Simulation summary

At the DFT (r2SCAN) level, a Ga atom (with a share of the trapped electrons; neighbours O at 1.90, 1.91, 2.13 and 2.14 Å; nearest metal Ga at 2.38 Å; 4.44 Å from the defect) at interstitial H (charge -1; as a hydroxyl; nearest metals Ga at 2.3 Å, Ga at 2.4 Å, Ga at 2.6 Å, Ga at 2.7 Å and Zn at 3.1 Å) in amorphous Ga-Zn-O with Ga:Zn = 5:1 (remark: a learned potential made the glass; metals trap two of the electrons) shows a ns(defect) − ns(no defect) within the same atom's sphere of 0.08.

At the DFT (r2SCAN) level, an In atom (with a share of the trapped electrons; neighbours O at 2.10, 2.13, 2.30 and 2.34 Å; nearest metal In at 3.08 Å; 1.76 Å from the defect) at an O vacancy (charge 0; the missing O was bonded to 4 In; nearest metals In at 1.8 Å, In at 2.0 Å, In at 2.4 Å, In at 2.7 Å and In at 3.6 Å) in In-Ga-Zn oxide (amorphous, 4:1:1 metal atomic ratio) (remark: a learned potential made the glass; it may ionize in a larger cell) shows a ns(defect) − ns(no defect) within the same atom's sphere of 0.14.

At the DFT (r2SCAN) level, a Zn atom (with a share of the trapped electrons; neighbours O at 1.95, 1.98 and 2.08 Å; nearest metal Ga at 2.37 Å; 4.7 Å from the defect) at an O vacancy holding one H (charge -1; as H on metal; the missing O was bonded to 1 Ga and 2 Zn; nearest metals Zn at 1.5 Å, Zn at 2.1 Å, Ga at 2.7 Å, Ga at 2.9 Å and Ga at 3.4 Å) in amorphous Ga-Zn-O with Ga:Zn = 1:1 (remark: a learned potential made the glass; metals trap two of the electrons) shows a ns(defect) − ns(no defect) within the same atom's sphere of 0.09.

At the DFT (r2SCAN) level, a Ga atom (with a share of the trapped electrons; neighbours O at 1.93, 1.96 and 2.00 Å; nearest metal In at 2.80 Å; 1.57 Å from the defect) at an O vacancy (charge 0; the missing O was bonded to 3 In and 1 Ga; nearest metals Ga at 1.6 Å, In at 2.1 Å, In at 2.6 Å, In at 2.6 Å and Ga at 3.6 Å) in amorphous In-Ga-O with In:Ga = 1:1 (remark: a learned potential made the glass) shows a ns(defect) − ns(no defect) within the same atom's sphere of 0.15.

At the DFT (r2SCAN) level, an In atom (with a share of the trapped electrons; neighbours O at 2.11, 2.18, 2.22 and 2.47 Å; nearest metal Ga at 2.68 Å; 3.66 Å from the defect) at interstitial H (charge -1; as a hydroxyl; nearest metals Ga at 2.2 Å, Ga at 2.3 Å, Ga at 2.3 Å, Ga at 2.6 Å and Ga at 2.7 Å) in amorphous In-Ga-O with In:Ga = 1:5 (remark: a learned potential made the glass; metals trap two of the electrons, and in HSE06 such forms are almost never as stable as charge +1; includes a lasting rearrangement of the glass) shows a ns(defect) − ns(no defect) within the same atom's sphere of 0.17.

At the DFT (r2SCAN) level, an In atom (with a share of the trapped electrons; neighbours O at 2.09, 2.15, 2.22 and 2.27 Å; nearest metal Zn at 2.61 Å; 2.78 Å from the defect) at interstitial H (charge -1; as a hydroxyl; nearest metals Zn at 2.3 Å, Zn at 2.5 Å, Zn at 2.5 Å, Zn at 2.5 Å and In at 2.8 Å) in amorphous In-Zn-O with In:Zn = 1:5 (remark: a learned potential made the glass; it may ionize in a larger cell; metals trap two of the electrons, and in HSE06 such forms are almost never as stable as charge +1; includes a lasting rearrangement of the glass) shows a ns(defect) − ns(no defect) within the same atom's sphere of 0.12.

At the DFT (r2SCAN) level, an In atom (with a share of the trapped electrons; neighbours O at 2.07, 2.22, 2.27 and 2.46 Å; nearest metal In at 2.87 Å; 2.97 Å from the defect) at interstitial H (charge -1; as a hydroxyl; nearest metals Zn at 2.5 Å, In at 2.8 Å, In at 3.0 Å, In at 3.1 Å and Zn at 3.2 Å) in amorphous In-Ga-Zn oxide (In:Ga:Zn = 2:1:2) (remark: a learned potential made the glass; metals trap two of the electrons, and in HSE06 such forms are almost never as stable as charge +1) shows a ns(defect) − ns(no defect) within the same atom's sphere of 0.12.

According to DFT (r2SCAN), an In atom (with a share of the trapped electrons; neighbours O at 2.15, 2.15, 2.22, 2.23 and 2.50 Å; nearest metal In at 2.98 Å; 2.0 Å from the defect) at an O vacancy with one H 4.1 Å away (charge -1; as H on metal; the missing O was bonded to 2 Ga and 1 Zn; the metals nearest to the vacant site are In at 2.0 Å, In at 2.1 Å, In at 2.4 Å, Ga at 2.8 Å and Ga at 3.5 Å) in a-InGaZnO4 (remark: a learned potential made the glass; it may ionize in a larger cell; metals trap two of the electrons, and in HSE06 such forms are almost never as stable as charge +1) has a ns(defect) − ns(no defect) within the same atom's sphere of 0.05.